An In atom (bonded to 5 O; 3.24 Å from the defect) at an O vacancy holding one H (charge +1; as H on metal; the missing O was bonded to 1 In and 2 Ga; nearest metals Ga at 1.8 Å, Ga at 2.0 Å, In at 2.5 Å, In at 3.2 Å and Zn at 3.2 Å) in amorphous phase of InGaZnO$_4$ (270 K/ps quench) was studied in HSE06 on r2SCAN geometries (remark: such values missed their lab check, which had only other elements; a learned potential made the glass; includes a lasting rearrangement of the glass), where its quadrupole coupling constant C_Q of ¹¹⁵In equals 329 MHz.